{"compound": "B20 MnSi", "space_group": "P213", "system": "(210) surface", "method": "DFT-PBEsol", "WF [eV]": 4.6}
{"compound": "TiFeCoSi(210) surface", "space_group": "F-43m", "method": "DFT-r2SCAN", "WF [eV]": 4.1}